Simulation summary

Task: estimate the r²SCAN with semicore states result for an O atom (bonded to 4 In at 2.14 to 2.24 Å) in In<sub>2</sub>O<sub>3</sub> in the amorphous state (defect-free, quenched sample 1) (remark: such values missed their lab check; a learned potential made the glass).
Answer: ¹⁷O NMR quadrupolar coupling parameter C_Q -1.71 MHz

Task: estimate the LAK on r²SCAN geometries result for an O atom (bonded to 3 In and 1 Ga at 1.82 to 2.41 Å) in a-In-Ga-O (cation ratio In:Ga = 3:1) (defect-free, quenched sample 3) (remark: such values missed their lab check; a learned potential made the glass).
Answer: ¹⁷O NMR quadrupolar coupling parameter C_Q -2.69 MHz